crystal, system, method, remark, result
amorphous In-Ga-Zn oxide (In:Ga:Zn = 1:3:2), metal atom (of those within 4 Å) whose 1s level changes most at an O vacancy (charge +2), HSE06 ΔSCF on r2SCAN geometries, not checked against measurements; a learned potential made the glass; most sites include a lasting rearrangement of the glass, Zn 2p ΔBE spread (1σ over the 9 selected sites that are Zn) 0.63 eV
molybdenum (110) surface with half a monolayer of oxygen adsorbed in three-fold hollows in a (2×1) pattern, "reaction WF6 → WF5* + F* (dissociative adsorption), in-plane supercell area 1.12 nm²", r2SCAN+rVV10, not checked against measurements, "adsorption energy before reaction (negative if bound) -0.87 eV; reaction energy ΔE, separated reactants → product, at the most favorable site found -1.58 eV"
amorphous SnO2, -, HSE06, "a learned potential made the glass; not checked against measurements; this method's gaps are too narrow, to judge by measurements on In-Ga-Zn oxides; larger cells give narrower gaps", calculated band gap counting localised tail states as part of the bands 2.01 eV
polar orthorhombic (Pca21) Hf0.5Zr0.5O2 with Cd on 3.12% of the cation sites and compensating vacancies on 1.56% of the O sites, "stress-free, one quasi-random Zr16Hf15CdO63 cell, uniform polarization reversal with the polar and spacer layers swapping roles", PBEsol, not checked against measurements; another path to the same state is lower, polarisation switching barrier 103.2 meV per formula unit
gas-phase reaction Ti(NH2)(NMe2)3 → Ti(NMe2)3 + NH2, -, a collision-limit estimate on r2SCAN-D4//PBE0-D3(BJ), not checked against measurements, log10 of the upper limit to the high-pressure-limit rate constant (s⁻¹) at 200 °C -23.6; log10 of the upper limit to the high-pressure-limit rate constant (s⁻¹) at 300 °C -16.5; log10 of the upper limit to the high-pressure-limit rate constant (s⁻¹) at 400 °C -11.5
"bare Si(100), with buckled dimers (p(2×2))", "O atom (bonded to H and C, and to Si of the surface) of intact adsorbed EtOH, coverage 0.85 per nm²", HSE06 ΔSCF on r2SCAN+rVV10 geometries, -, oxygen 1s ionisation energy referred to the adsorbate-free surface's vacuum level after calibration against a single measured line 539.87 eV
complexation reaction [CrO2F(OH)] + HF ⇌ [CrO2F2] + H2O in aqueous medium, -, ωB97M-V/C-PCM//B3LYP-D4 with no outer waters, "not checked against measurements, and ωB97M-V/SMD's mean absolute error on binding constants is 8.1 log units", log K_eq at 25 °C -2.5
"InGaZnO4 (amorphous, 6.9 surface OH per nm²)", "Cl atom (bonded to Ta, and to In of the surface) of intact adsorbed TaCl5, coverage = 0.86/nm2", r2SCAN ΔSCF on r2SCAN+rVV10 geometries, "its lab check passed, but had no case like this; one small patch, and a learned potential made the glass; the surface is metastable, as it has a lower form; at best metastable, as a reacted form is lower; a bond of the surface opens", chlorine 2p3/2 ionisation energy referred to the adsorbate-free surface's vacuum level after calibration against a single measured line 203.70 eV